Computed values

r2SCAN+rVV10 run on triclinic NiAuNO5 (space group P-1) finished: cell volume per atom = 12.2 A^3/atom
DFT (r2SCAN) run on Ti6Pt2CN (space group R-3) finished: magnetic moment = 0.00 μ_B/atom
DFT (r2SCAN) run on trigonal Mg2Fe2Tc2O9 (space group P-3c1), (0001) face finished: surface energy per unit area = 1.09 J/m2
DFT (r2SCAN) run on cubic Li2PtH6 (space group Fm-3m) finished: bulk modulus K = 33 GPa
DFT (r2SCAN) run on orthorhombic WIr2Be9 (space group Pmmn) finished: bulk modulus K = 187 GPa
DFT (r2SCAN) run on orthorhombic NiNb2N4 (space group Pbam) finished: cell volume per atom = 9.8 A^3/atom
r2SCAN+rVV10 run on orthorhombic YCuAu2 (space group Pmmn), (201) face finished: surface energy per unit area = 1.26 J/m2
DFT (r2SCAN) run on CaFeN2 (space group Fdd2) finished: E_form = -0.56 eV/atom
DFT (r2SCAN) run on rhombohedral MnCr2VTe6 (space group R-3) finished: E_form = -0.49 eV/atom
r2SCAN+rVV10 run on BiInNbTe5 (space group P1) finished: E_form = -0.38 eV/atom
DFT (r2SCAN) run on hexagonal NaRaP (space group P63/mmc) finished: magnetic moment = 0.00 μ_B/atom
DFT (r2SCAN) run on monoclinic CaPd2O2(SeO4) (space group P21/m) finished: E_form = -1.20 eV/atom